Simulation summary

With TPSS, we obtain for Zr₅NbN₆ (P-3m1) a density of states within about 0.4 eV of the Fermi energy of 0.350 states/eV per atom. With DFT-LDA, we obtain for Ta₂SSe₃ (Cm) (remark: doubtful: the average over energy may be far from the value at the Fermi level itself, and can even change the other way) a density of states within about 0.4 eV of the Fermi energy of 0.626 states/eV per atom. Calculations on TiVO₄ (Pmn2₁) ((001)-plane biaxial strain: +1.5%, cell clamped out of plane) with GGA-PBE yield a density of states within about 0.4 eV of the Fermi energy of 0.344 states/eV per atom, a near-E_F spin polarization of 96.72 % and a maximum spin magnetic moment on a single atom of 0.996 μ_B. With SCAN, we obtain for SnGeSi (Pmm2) (+0.75% uniaxial deformation along [001]) a density of states within about 0.4 eV of the Fermi energy of 0.084 states/eV per atom, a strain energy of 0.389 meV atom⁻¹ and a uniaxial tensile stress (negative in compression) of 0.589 GPa. With GGA-PBE, we obtain for TaNb7N8 (Fmm2) a density of states within about 0.4 eV of the Fermi energy of 0.119 states/eV per atom. With WC, we obtain for Cu₃In₅Sn₃Sb (Amm2) a density of states within about 0.4 eV of the Fermi energy of 0.408 states/eV per atom. With PBE+D3(BJ), we obtain for WMoTe4 (P21/m) (+3.6% uniaxial strain along [100], other dimensions held) (remark: doubtful: the average over energy may be far from the value at the Fermi level itself, and can even change the other way) a density of states within about 0.4 eV of the Fermi energy of 0.376 states/eV per atom. Calculations on VNb₂TaSe₈ (Cmmm) with GGA-PBE yield a density of states within about 0.4 eV of the Fermi energy of 0.630 states/eV per atom and a near-E_F spin polarization of 15.24 %. With DFT-LDA, we obtain for TaNbN₂ (Pmm2) (Pmm2 ordered phase, 33% dissimilar pairs) a density of states within about 0.4 eV of the Fermi energy of 0.096 states/eV per atom and an energy relative to the Pmm2 ordering with 17% unlike pairs of -1.293 meV atom⁻¹. Calculations on TaVSn₂S₆TeSe (P3m1) ((0001) biaxial strain, ε = +0.8%) with r2SCAN meta-GGA yield a density of states within about 0.4 eV of the Fermi energy of 0.336 states/eV per atom, a near-E_F spin polarization of 34.93 % and a maximum spin magnetic moment on a single atom of 1.424 μ_B. With GGA-PBE, we obtain for ZnNi2O4 (Imma) a density of states within about 0.4 eV of the Fermi energy of 0.548 states/eV per atom, a near-E_F spin polarization of 9.25 % and a maximum spin magnetic moment on a single atom of 1.031 μ_B. With GGA-PBEsol, we obtain for Co₃NiSi₈ (I4/mmm) ((001) biaxial strain, ε = +2%) a density of states within about 0.4 eV of the Fermi energy of 0.282 states/eV per atom. Calculations on NbW2Mo3S6Se6 (P-62m) with GFN1-xTB (tight binding) yield a density of states within about 0.4 eV of the Fermi energy of 0.293 states/eV per atom. With GGA-PBE, we obtain for IrCu₃Al₈ (C222) ((010) biaxial strain, ε = +1.5%) a density of states within about 0.4 eV of the Fermi energy of 0.390 states/eV per atom and an avg. in-plane stress (+ = tension) of 2.906 GPa. With GFN1-xTB (tight binding), we obtain for NbTi3O8 (P2/m) (-1% biaxial strain in the (010) plane) a density of states within about 0.4 eV of the Fermi energy of 0.351 states/eV per atom, a strain energy of 1.535 meV atom⁻¹ and an avg. in-plane stress (+ = tension) of -2.514 GPa. Calculations on Pd₃PtNi₈ (C2/m) with WC yield a density of states within about 0.4 eV of the Fermi energy of 1.496 states/eV per atom, a near-E_F spin polarization of -57.77 % and a maximum spin magnetic moment on a single atom of 0.772 μ_B. Calculations on MnRuPtNi₅ (Immm) with LDA (VWN) yield a density of states within about 0.4 eV of the Fermi energy of 1.395 states/eV per atom, a near-E_F spin polarization of -6.53 % and a maximum spin magnetic moment on a single atom of 3.212 μ_B. Calculations on InB2N3 (P-6m2) with r2SCAN+D3(BJ) yield a density of states within about 0.4 eV of the Fermi energy of 0.301 states/eV per atom. With DFT-LDA, we obtain for Cr₂CN (P4/mmm) a density of states within about 0.4 eV of the Fermi energy of 0.864 states/eV per atom and a maximum spin magnetic moment on a single atom of 1.707 μ_B. Calculations on SbBP₂ (P3m1) with DFT-LDA yield a density of states within about 0.4 eV of the Fermi energy of 0.275 states/eV per atom. Calculations on TiVW2N2 (C2221) with GGA-PBE yield a density of states within about 0.4 eV of the Fermi energy of 0.467 states/eV per atom and an energy relative to the ordered Imm2 structure of -2.851 meV atom⁻¹. Calculations on Re4S5Se3 (P3m1) with GGA-PBE yield a density of states within about 0.4 eV of the Fermi energy of 0.749 states/eV per atom. Calculations on Sn4Si4C5Ge3 (P3m1) (+2.4% biaxial strain in the (0001) plane) with rev-vdW-DF2 yield a density of states within about 0.4 eV of the Fermi energy of 0.168 states/eV per atom, a strain energy of 13.04 meV atom⁻¹ and an avg. in-plane stress (+ = tension) of 4.837 GPa. Calculations on WVSe₃Te (P3m1) with rev-vdW-DF2 yield a density of states within about 0.4 eV of the Fermi energy of 0.350 states/eV per atom, a near-E_F spin polarization of -22.10 % and a maximum spin magnetic moment on a single atom of 0.864 μ_B.